Computed values

amorphous AlF3, reaction Al* + 3 F* + 2 Zn(C2H5)2(g) → Al vacancy + AlF(C2H5)2(g) + 2 ZnF(C2H5)(g) at a top Al atom (originally bonded to 5 F), 1.39 nm^2 surface supercell
functional: RPBE//r2SCAN+rVV10
remark: r2SCAN+rVV10 missed its lab check on which materials etch; one site of one small amorphous model
overall reaction energy, normalized per atom removed: 3.66 eV